TiPtNiZn (I-4m2) / PBEsol / wavenumber of the lowest-lying optical phonon at the Brillouin zone centre (negative if imaginary) 142.3 cm^-1
Sc₂In₂Al₂GaN₇ (Cm) / r²SCAN / effective mass of electrons 1.04 m₀
Pd-Au compound PdAu₈ (I4/mmm) / PET-MAD-S 1.6 (machine-learned potential) (remark: without LO-TO splitting) / highest optical phonon frequency at Γ 138 cm^-1
PtB (R-3m) / r²SCAN / cell parameter a 3.076 Å / c-axis lattice parameter 17.02 Å
Sr-Ag-In compound SrAg₂In₅, (010)-oriented slab, about 12 Å thick (on the ordered crystal's own axes) / HSE06 / work function φ 4.0 eV
ordered CdSe₀.₅Te₀.₅ (P4/nmm), (100) facet, 6.2 Å film / sX-LDA (remark: doubtful: the step to a band edge, which was taken from another method's bands, may not hold here) / theoretical band gap 0.0 eV
lanthanum yttrium nickel germanide LaYNi₂Ge₄ (Amm2) / MS-B86bl (remark: doubtful: it includes the strain energy of another functional's geometry) / formation energy from the elements -0.8 eV atom⁻¹
Ti-Mo compound Ti₅Mo (P1̄), (110) facet, 7.9 Å film / LDA (remark: doubtful: it includes the strain energy of another functional's geometry) / surface energy per unit area 2.5 J/m²
lead zirconium oxide PbZr₃O₇ (P2₁/m), phosphorus substituting for oxygen (site 6 of 7), 1 in 28 / HSE06 (remark: doubtful: it includes the strain energy of another functional's geometry) / ΔE_sub 8.0 eV
lanthanum gold silicide LaAuSi (P6̄m2), (112̄0) facet, 8.6 Å film / MS1 (remark: doubtful: it includes the strain energy of another functional's geometry) / surface energy per unit area 1.2 J/m²
Ti-Pd-Ni-Al compound TiPdNiAl (F4̄3m), (110) facet, 12.8 Å film / vdW-DF3-opt1 / DOS near EF (about ±0.2 eV) 0.776 states/eV per atom
rubidium copper tantalum selenide Rb₂CuTaSe₄ (P1̄), zinc substituting for copper, 1 in 4 / PBEsol (remark: doubtful: it relaxed to a cell whose proportions differ from the given one's by over 8%) / ΔE_sub 1.0 eV
Cs2AgFeCl6 (Fm-3m), (110) surface, 14.3 Å film / r²SCAN (remark: not the ground state) / magnetization M 0.5 μB per atom
Ta5Nb4Pd (P4/mmm), neutral Pd-on-Nb antisite (8-fold site), 40-atom cell, from the pure elements / PBEsol / ΔEf -1.1 eV
Mn-Fe-Ni compound MnFeNi₂ (P4/mmm), cobalt substituting for nickel, 1 in 16 / r²SCAN / DOS near EF (about ±0.4 eV) 0.680 states/eV per atom / spin polarization near the Fermi level -4.25 % / net spin magnetisation per cell 0.674 μ_B / largest local magnetic moment (spin contribution) 3.415 μ_B
La2Zr2O7 (Fd-3m), Sn substituting for Zr, 1 in 8 / HSE06 / theoretical max. energy gap near EF 5.717 eV / theoretical occupied-unoccupied gap 5.717 eV
Mg3GaAlN4 (Cc), neutral Al-on-Mg antisite (site 3 of 3), 36-atom cell / r²SCAN / theoretical max. energy gap near EF 2.524 eV / theoretical occupied-unoccupied gap 0.000 eV
Zr-Fe-Al compound ZrFe₂Al (Immm) / MACE-MPA-0 (machine-learned potential) / compression modulus 133 GPa
SbVS4 (C2/m), sheet, 1 layer / rVV10 / DOS near EF (about ±0.2 eV) 0.337 states/eV per atom / largest local magnetic moment (spin contribution) 0.000 μ_B
Zr-Ru-Pd compound Zr₆Ru₅Pd (C2/m), hafnium substituting for zirconium (14-fold site), 1 in 12 / PBEsol / DOS near EF (about ±0.4 eV) 0.575 states/eV per atom
R-niobium pentoxide / r2SCAN+rVV10 / theoretical max. energy gap near EF 2.684 eV / theoretical occupied-unoccupied gap 2.684 eV; vs measured: Nb2O5 (phase not stated): band gap = 3.41 eV
potassium copper hydride KCuH₂ (I4̄2d) / r²SCAN / hole effective mass (harmonic mean over directions) 0.676 m₀ / Voigt–Reuss–Hill shear modulus 17.77 GPa / Hill Young's modulus EH 45.94 GPa / single-crystal elastic constant C11 78.19 GPa / single-crystal elastic constant C12 8.72 GPa / single-crystal elastic constant C13 27.96 GPa
TlCdSb, (010) film, about 10 Å thick, with In for the outermost Tl / r²SCAN / theoretical Eg^dir 0.553 eV
Sc2Pt3Sn (P-3m1) / r²SCAN / DOS near EF (about ±0.4 eV) 0.466 states/eV per atom